Computed values

When gaseous SbCl3(thf) (name: trichloro(tetrahydrofuran)antimony) is calculated with ωB97X-D3(BJ), the maximum Cl-Sb-O angle is 174 deg.